Within r2SCAN meta-GGA, Pb2SSeSn2Te2 [Cm] is found to have a crystal density of 6.841 g/cm^3, a mean nearest-neighbor separation of 2.906 Å, a cell length a of 14.61 Å, a length of lattice vector b of 4.405 Å, a cell length c of 7.806 Å and a conventional-cell β of 100.3 °.
Within r2SCAN+D3(BJ), Nb2S3Se [P-3m1] is found to have a crystal density of 4.988 g/cm^3, a mean nearest-neighbor separation of 2.493 Å, a cell length a of 6.793 Å, a cell length c of 6.013 Å, a mean nearest-neighbour (NN) distance of selenium for a coordination number of 3 of 2.596 Å and a mean nearest-neighbour (NN) distance of sulfur for a coordination number of 3 of 2.474 Å.
Within r2SCAN meta-GGA, Mg4SSe3 [Pm-3m] (under uniaxial strain of -0.5% in the [001] direction) is found to have a crystal density of 3.872 g/cm^3, a mean nearest-neighbor separation of 2.687 Å, a shortest bond length from Mg to its first coordination sphere of 2.687 Å, a maximum first-shell bond length around magnesium of 2.703 Å and an average strain perpendicular to the loading direction of 0.116 %.
Hg3S2Te2Zn [R3m] was studied in r2SCAN meta-GGA, where its crystal density equals 7.081 g/cm^3, its mean nearest-neighbor separation equals 2.595 Å, its cell length a equals 4.339 Å, its cell length c equals 42.56 Å and its mean bond length between the Zn site and its 4 nearest neighbours equals 2.646 Å.
Within r2SCAN meta-GGA, C2Si2V3W [P3m1] is found to have a crystal density of 7.442 g/cm^3, a mean nearest-neighbor separation of 2.173 Å, a cell length a of 3.010 Å, a cell length c of 11.86 Å and a mean bond length between the Si site and its 12 nearest neighbours of 2.773 Å.
tetragonal zircon BiVO4 [I41/amd] was studied in r2SCAN meta-GGA, where its crystal density equals 6.262 g/cm^3, its mean nearest-neighbor separation equals 1.825 Å, its cell length a equals 7.303 Å, its cell length c equals 6.441 Å and its mean bond length between the Bi site and its 8 nearest neighbours equals 2.448 Å. In the lab, it shows a density of 6.25 g/cm³ (dreyerite, X-ray) and a = 7.303, c = 6.458 Å (dreyerite, zircon type).
Within r2SCAN meta-GGA, CuNb11 [Immm] is found to have a crystal density of 8.566 g/cm^3, a mean nearest-neighbor separation of 2.804 Å, a cell length a of 4.660 Å, a length of lattice vector b of 6.557 Å, a cell length c of 13.77 Å and a mean bond length between the Cu site and its 8 nearest neighbours of 2.837 Å.
Within r2SCAN meta-GGA, BiCuK2 [Cmcm] is found to have a crystal density of 4.273 g/cm^3, a mean nearest-neighbor separation of 3.086 Å, a cell length a of 10.73 Å, a length of lattice vector b of 7.965 Å, a cell length c of 6.380 Å and a mean bond length between the K site and its 15 nearest neighbours of 3.906 Å.
KO5SbZr [C2/c] was studied in r2SCAN meta-GGA, where its crystal density equals 4.353 g/cm^3, its mean nearest-neighbor separation equals 2.005 Å, its cell length a equals 7.331 Å, its length of lattice vector b equals 9.758 Å, its cell length c equals 7.765 Å and its conventional-cell β equals 114.2 °.
LaSbO4 [I41/a] was studied in r2SCAN meta-GGA, where its crystal density equals 6.251 g/cm^3, its mean nearest-neighbor separation equals 1.992 Å, its cell length a equals 5.426 Å, its cell length c equals 11.72 Å and its mean bond length between the Sb site and its 4 nearest neighbours equals 1.892 Å.
Within r2SCAN meta-GGA, TiGa2Al [I-4m2] is found to have a crystal density of 5.756 g/cm^3, a mean nearest-neighbor separation of 2.661 Å, a cell length a of 3.764 Å, a cell length c of 8.729 Å and a mean bond length between the Ti site and its 12 nearest neighbours of 2.808 Å.
CoNi5Ru4 [P2/m] was studied in DFT (PBEsol), where its crystal density equals 10.61 g/cm^3, its mean nearest-neighbor separation equals 2.498 Å, its cell length a equals 4.486 Å, its length of lattice vector b equals 2.583 Å, its cell length c equals 10.33 Å and its conventional-cell β equals 98.42 °.
GaB3N4 [P-43m] was studied in HSE06 hybrid DFT, where its crystal density equals 4.630 g/cm^3, its mean nearest-neighbor separation equals 1.644 Å, its cell length a equals 3.842 Å, its mean nearest-neighbour (NN) distance of gallium for a coordination number of 4 equals 1.813 Å and its mean nearest-neighbour (NN) distance of boron for a coordination number of 4 equals 1.620 Å.
Within DFT (PBEsol), GeMg4S3Se2 [Cm] is found to have a crystal density of 3.710 g/cm^3, a mean nearest-neighbor separation of 2.607 Å, a cell length a of 11.88 Å, a length of lattice vector b of 5.367 Å, a cell length c of 8.406 Å and a conventional-cell β of 134.9 °.
NbS2Se4Sn2 [P3m1] was studied in rVV10, where its crystal density equals 5.330 g/cm^3, its mean nearest-neighbor separation equals 2.667 Å, its cell length a equals 3.749 Å, its cell length c equals 18.18 Å and its mean bond length between the Nb site and its 6 nearest neighbours equals 2.630 Å.
Within r2SCAN+D3(BJ), Hf2PtSe7TeZr [Pm] is found to have a crystal density of 7.369 g/cm^3, a mean nearest-neighbor separation of 2.622 Å, a cell length a of 6.418 Å, a length of lattice vector b of 3.772 Å, a cell length c of 12.33 Å and a conventional-cell β of 91.47 °.
Within r2SCAN meta-GGA, V6IrGa [Pm-3] is found to have a crystal density of 8.788 g/cm^3, a mean nearest-neighbor separation of 2.422 Å, a cell length a of 4.751 Å and a mean bond length between the Ga site and its 12 nearest neighbours of 2.663 Å.
Within r2SCAN meta-GGA, Mg3Zn3S2Se4 [Cm] is found to have a crystal density of 3.850 g/cm^3, a mean nearest-neighbor separation of 2.420 Å, a cell length a of 14.93 Å, a length of lattice vector b of 4.044 Å, a cell length c of 9.605 Å and a conventional-cell β of 105.2 °.
AlCTa2 [R3m] was studied in r2SCAN meta-GGA, where its crystal density equals 11.66 g/cm^3, its mean nearest-neighbor separation equals 2.341 Å, its cell length a equals 3.068 Å, its cell length c equals 21.01 Å and its mean bond length between the Ta site and its 3 nearest neighbours equals 2.177 Å. In experiments on AlCTa2 (P63/mmc), the density is 11.82 g/cm³.
Ba2CaF6Sr3 [C2/m] was studied in r2SCAN meta-GGA, where its crystal density equals 3.657 g/cm^3, its mean nearest-neighbor separation equals 2.463 Å, its cell length a equals 7.398 Å, its length of lattice vector b equals 12.79 Å, its cell length c equals 7.085 Å and its conventional-cell β equals 110.5 °.
Within r2SCAN+D3(BJ), Se6SiSn2 [R-3] is found to have a crystal density of 5.530 g/cm^3, a mean nearest-neighbor separation of 2.541 Å, a cell length a of 6.437 Å, a cell length c of 18.56 Å and a mean bond length between the Si site and its 6 nearest neighbours of 2.495 Å.
AgAsPt [F-43m] was studied in r2SCAN meta-GGA, where its crystal density equals 10.89 g/cm^3, its mean nearest-neighbor separation equals 2.655 Å, its cell length a equals 6.132 Å and its mean bond length between the Ag site and its 4 nearest neighbours equals 2.655 Å.
Hf2Ti3VN6 [P-3m1] was studied in r2SCAN meta-GGA, where its crystal density equals 8.725 g/cm^3, its mean nearest-neighbor separation equals 2.146 Å, its cell length a equals 3.065 Å, its cell length c equals 14.87 Å and its mean bond length between the V site and its 6 nearest neighbours equals 2.113 Å.
Within r2SCAN meta-GGA, Al3GeZr2 [Pmm2] is found to have a crystal density of 5.143 g/cm^3, a mean nearest-neighbor separation of 2.610 Å, a cell length a of 3.499 Å, a length of lattice vector b of 4.250 Å, a cell length c of 7.295 Å and a mean bond length between the Al site and its 3 nearest neighbours of 2.445 Å.
Within r2SCAN meta-GGA, MgNbTi [Imm2] is found to have a crystal density of 4.944 g/cm^3, a mean nearest-neighbor separation of 2.885 Å, a cell length a of 2.951 Å, a length of lattice vector b of 3.985 Å, a cell length c of 9.429 Å and a mean bond length between the Mg site and its 12 nearest neighbours of 2.989 Å.
Within r2SCAN meta-GGA, Au4Pb4Bi3Sb [P-43m] is found to have a crystal density of 11.55 g/cm^3, a mean nearest-neighbor separation of 2.994 Å, a cell length a of 6.981 Å, a mean nearest-neighbour (NN) distance of antimony for a coordination number of 4 of 2.935 Å and a mean nearest-neighbour (NN) distance of bismuth for a coordination number of 4 of 3.053 Å.
Ca2Pd3Al [R-3m] was studied in r2SCAN meta-GGA, where its crystal density equals 6.260 g/cm^3, its mean nearest-neighbor separation equals 2.738 Å, its cell length a equals 5.664 Å, its cell length c equals 12.21 Å and its mean bond length between the Al site and its 6 nearest neighbours equals 2.611 Å.
Within r2SCAN meta-GGA, Cd2MgS6Zn3 [P1] is found to have a crystal density of 4.035 g/cm^3, a mean nearest-neighbor separation of 2.377 Å, a cell length a of 6.844 Å, a length of lattice vector b of 6.850 Å, a cell length c of 6.856 Å and a mean nearest-neighbour (NN) distance of zinc for a coordination number of 4 of 2.349 Å.
Within DFT (PBEsol), Lu3MoO6 [R-3] is found to have a crystal density of 9.009 g/cm^3, a mean nearest-neighbor separation of 2.129 Å, a cell length a of 9.244 Å, a cell length c of 10.71 Å and a mean bond length between the Lu site and its 6 nearest neighbours of 2.221 Å.
Rh4W [I4/mmm] was studied in r2SCAN meta-GGA, where its crystal density equals 13.96 g/cm^3, its mean nearest-neighbor separation equals 2.675 Å, its cell length a equals 2.720 Å, its cell length c equals 19.14 Å and its mean bond length between the W site and its 12 nearest neighbours equals 2.705 Å.
Al2AsPSe6Te2 [P1] was studied in DFT (PBEsol), where its crystal density equals 4.545 g/cm^3, its mean nearest-neighbor separation equals 2.370 Å, its cell length a equals 6.359 Å, its length of lattice vector b equals 6.597 Å, its cell length c equals 7.933 Å and its mean bond length between the Al site and its 4 nearest neighbours equals 2.475 Å.
AuCa2NPt [P4/mmm] was studied in r2SCAN meta-GGA, where its crystal density equals 8.406 g/cm^3, its mean nearest-neighbor separation equals 2.400 Å, its cell length a equals 4.989 Å, its cell length c equals 3.859 Å and its mean bond length between the Pt site and its 2 nearest neighbours equals 1.930 Å.